First-principles data

Formula, Space group, Theory, Cell volume per atom [Å³/atom]
Ca3As2, P-3m1, r²SCAN+rVV10, 28
AuPdSrSi₂, I4̄m2, DFT-r2SCAN, 19
SmZnSn, P63/mmc, DFT-r2SCAN, 24
BaTmF5, C2/c, DFT-r2SCAN, 14
Co₄ScLaB₄, P4/mmm, DFT-r2SCAN, 12
PdSc₂Ge, Fm3̄m, DFT-r2SCAN, 18
AgTlF₂, Amm2, DFT-r2SCAN, 17
Pd₃Zr₂Mg, P4/mmm, DFT-r2SCAN, 18
VTiAm₂O₆, C2/m, r²SCAN+U, 12
Rb₃CsTe₂, P4̄m2, r²SCAN+rVV10, 53
Pd2ZnAl, P4/mmm, DFT-r2SCAN, 14
NdSe₂, P4/nmm, DFT-r2SCAN, 25